Simulation summary

Task: estimate the DFT-r2SCAN result for tetragonal LaY2SnN (P4/mmm).
Answer: shear modulus 50.8 GPa, Young's modulus 127 GPa, Poisson ratio 0.25, density 6.29 g/cm³, hydrostatic bulk modulus 85.7 GPa and universal anisotropy index 0.25

Q: What does r²SCAN+U shifted to the HSE06 gap give for trigonal BaInCrF6 (P3m1)?
A: The onset of direct absorption at 1 per μm is 4.10 eV, the calculated onset above band gap is 0.08 eV, the onset of direct absorption at 10 per μm is 5.23 eV, the direct absorption at 589 nm is 0.00 per μm and the efficiency of an ideal solar cell 0.5 μm thick by direct absorption is 0.0 %.

Task: estimate the r²SCAN+rVV10 result for monoclinic CuGa2Cl8 (P21/c).
Answer: nearest neighbours (Ga–Cl) 2.12 Å and nearest neighbours (Cu–Cl) 2.31 Å

Measurements on HgSe (F-43m) find a formation enthalpy of -43.3 kJ/mol.
Q: What does r²SCAN+rVV10 give for HgSe (Pm-3n)?
A: The formation energy is -0.1 eV/atom.

Task: estimate the DFT-r2SCAN result for tetragonal Y2Rh2Pd (P4/mbm) (remark: elastically unstable).
Answer: elastic constant (C11) 134 GPa, elastic constant (C12) 141 GPa, elastic constant (C13) 90.6 GPa, elastic constant (C33) 155 GPa, elastic constant (C44) 36.6 GPa and elastic constant (C66) 34.5 GPa

Task: estimate the r²SCAN+rVV10 result for triclinic C20H17F5N2O2 (P1).
Answer: formation energy -0.3 eV/atom

Q: What does DFT-r2SCAN give for hexagonal Nb2BP (P63/mmc)?
A: The interband ε2 (3 eV) is 16 and the interband ε2 (5 eV) is 14.

Q: What does DFT-r2SCAN give for cubic Ag3In8Ga (Pm-3m)?
A: The field gradient Vzz (In) is 1.61 ×10²¹ V/m², the field gradient's asymmetry (In) is 0.00, the quadrupole coupling size (In) is 30.1 MHz, the highest NQR line (In) is 5.01 MHz and the field gradient Vzz (Ga) is 0.00 ×10²¹ V/m².

Task: estimate the DFT-HSE06 result for orthorhombic MnSiO3 (Pbcn).
Answer: calculated band gap 4.2 eV

Task: estimate the r²SCAN+U shifted to the HSE06 gap result for triclinic Rb2ZnCo3F12 (P-1).
Answer: refractive index at long wavelengths 1.60, electronic permittivity 2.55, refractive index at 589 nm 1.61, birefringence at long wavelengths 0.090, birefringence at 589 nm 0.221 and onset of direct absorption at 1 per μm 1.59 eV

Q: What does DFT-r2SCAN give for triclinic Fe3Al2Ge3 (P-1)?
A: The log moment slope with log volume is 4.68 and the hydrostatic bulk modulus is 105 GPa.

Task: estimate the DFT-HSE06 result for orthorhombic C10H8Cl2MnN2 (Pban).
Answer: calculated least direct gap 2.91 eV